Simulation summary

| Compound | Space group | System | Theory | Mean distance to the nearest neighbour [Å] | Shortest distance from Sn to its first shell of neighbours [Å] | Longest distance from Sn to its first shell of neighbours [Å] |
|---|---|---|---|---|---|---|
| HfTiNbSn | P4mm | +1.6% biaxial strain in the (001) plane, other dimensions held | r²SCAN | 2.939 | 2.981 | 3.571 |